* MoNbRuCu (P2/m, monoclinic), lattice parameters set to TaNbRuCu values: r²SCAN theoretical E<sub>gap</sub> 0.00 eV